Computed values

cubic U3CaRb4S12 (space group Im-3m) by r2SCAN+rVV10 → distance to the next valence band 0.00 eV
LaMoN3 (space group Ama2) by r2SCAN → distance to the next valence band 0.35 eV